| crystal | space group | system | method | γ_surf [J/m²] |
|---|---|---|---|---|
| vanadium nickel phosphide VNiP | Pnma | (001) face | r²SCAN | 2.15 |
| scandium aluminum silicide Sc3AlSi2 | Immm | (112) face | r²SCAN | 1.34 |
| aluminum zirconium nitride AlZr3N4 | Pm-3m | (110) face | r²SCAN | 1.18 |
| GaPSe2S2 | C2 | (100) face | r²SCAN | 0.34 |